## a-In–Ga–Zn–O with cation ratio In:Ga:Zn = 1:3:6, O atom (neighbours Ga at 1.81 Å (which has 4 O), Zn at 1.90 Å (4 O), Zn at 1.97 Å (4 O); 2.46 Å from the defect) at an O vacancy (charge 0; the missing O was bonded to 2 Ga and 2 Zn; nearest metals Ga at 1.5 Å, Zn at 1.6 Å, Zn at 2.3 Å, Ga at 2.7 Å and Ga at 3.5 Å), broadened by 1 eV, energy scale aligned to the experimental peak of ZnO
LAK with a full core hole on r²SCAN geometries results
remark: not checked against measurements; a learned potential made the glass
peak cross-section of the O K-edge absorption (1st of 4 peaks): 0.54 Mb
peak cross-section of the O K-edge absorption (2nd of 4 peaks): 1.19 Mb
peak cross-section of the O K-edge absorption (3rd of 4 peaks): 1.03 Mb
peak cross-section of the O K-edge absorption (4th of 4 peaks): 0.50 Mb

## amorphous In-Ga-Zn oxide (In:Ga:Zn = 2:3:1), O atom (neighbours Ga at 1.83 Å (which has 4 O), Zn at 1.93 Å (4 O), Zn at 2.02 Å (4 O), Zn at 2.19 Å (5 O)), defect-free, quenched sample 2, 1 eV broadening, energy scale calibrated to ZnO's measured peak
r²SCAN with a full core hole results
remark: not checked against measurements; a learned potential made the glass
peak cross-section of the O K-edge absorption (1st of 2 peaks): 1.48 Mb
peak cross-section of the O K-edge absorption (2nd of 2 peaks): 0.38 Mb